First-principles data

Crystal & System & Theory & Remark & Result \\
\hline
bare cubic TaN(100), distorted & surface Ta atom (bonded to 5 N, and to Si of the adsorbate; 0.6 Å below the adsorbate-free surface's top heavy atom) beside intact adsorbed SiCl4, coverage 0.65 per nm² & RPBE ΔSCF on r²SCAN+rVV10 geometries & its lab check passed, but had no case like this; the thin slab distorts; the surface is metastable, as it has a lower form; partly dissociated, with a bond stretched by over 18%; the slab is probably too thin, so it may be 0.4 eV off; its calibration, in a metal, may not carry over; at best metastable, as a reacted form is lower & Ta 4f7/2 binding energy (referenced to the Fermi level, calibrated to one measured line) 23.73 eV \\
uncovered (110) face of tantalum & surface Ta atom (bonded to H and 10 Ta, and to Br of the adsorbate; 0.1 Å above the adsorbate-free surface's top heavy atom) beside reacted HBr (split into Br (on Ta) and H (on Ta)), surface coverage 0.81 nm⁻² & PBEsol ΔSCF on r²SCAN+rVV10 geometries & other products may be lower & Ta 4f7/2 binding energy (referenced to the Fermi level, calibrated to one measured line) 22.16 eV; E_B(Ta 4f7/2) − E_B(substrate Ta 4f7/2) 0.60 eV \\
fully NH-covered TiN(111), with NH on the N sites that continue the bulk lattice & Ta atom (in C8H24N4Ta; bonded to 4 N, and to N of the surface) of the adsorbed product of the step N-H* + Ta(NMe2)5 → N-Ta(NMe2)4* + HNMe2, surface coverage 1.08 nm⁻² & r²SCAN ΔSCF on r²SCAN+rVV10 geometries & its lab check passed, but had no case like this; an idealized termination; its calibration, in a metal, may not carry over; the product may have lower forms; less sure for a transition metal in a compound & Ta 4f7/2 binding energy (referenced to the Fermi level, calibrated to one measured line) 24.93 eV \\
a-Ta2O5 with OH coverage of 4.7 nm⁻² & surface Ta atom (bonded to 5 O, and to O of the adsorbate; 1.9 Å below the adsorbate-free surface's top heavy atom) beside reacted acetic acid (split into C2H3O2 (on Ta) and H (on O)), surface coverage 0.79 nm⁻² & HSE06 ΔSCF on r²SCAN+rVV10 geometries & its lab check passed, but had no case like this; one small patch, and a learned potential made the glass; the surface is metastable, as it has a lower form; its calibration, in a metal, may not carry over; other products may be lower; less sure for a transition metal in a compound & Ta 4f7/2 BE (vs. E_vac of the adsorbate-free surface, one-point calibration to experiment) 31.29 eV \\
hydroxylated (-111) surface of monoclinic ZrO2 with 4.5 bridging OH groups per nm² & Ta atom (in Cl4Ta; bonded to 4 Cl, and to 2 O of the surface) of the adsorbed product of the step O-H* + TaCl5 → O-TaCl4* + HCl, surface coverage 0.75 nm⁻² & PBEsol ΔSCF on r²SCAN+rVV10 geometries & its lab check passed, but had no case like this; its calibration, in a metal, may not carry over; the product may have lower forms; less sure for a transition metal in a compound & Ta 4f7/2 BE (vs. E_vac of the adsorbate-free surface, one-point calibration to experiment) 30.42 eV \\
bare Mo(110) & Ta atom (bonded to 5 F, and to Mo of the surface) of intact adsorbed TaF5, coverage 0.89 per nm² & r²SCAN ΔSCF on r²SCAN+rVV10 geometries & its lab check passed, but had no case like this; partly dissociated, with a bond stretched by over 18%; its calibration, in a metal, may not carry over; less sure for a transition metal in a compound & Ta 4f7/2 binding energy (referenced to the Fermi level, calibrated to one measured line) 24.85 eV \\